Computed values

* AuCuSn2 (P-3m1), (10-10) surface, 11.0 Å film: r2SCAN+SOC work function 4.46 eV
* BaMg2AgGa(100) surface (I4mm, #107), 4.7 Å slab: DFT-PBEsol work function 2.73 eV